Calculated properties

PBEsol+D3 gives Al2InB3P3Sb3 (No. 157) an energy of mixing ΔE_mix (reference states: InBPSb and AlBPSb, both in space group P3m1) of -5.980 meV per atom.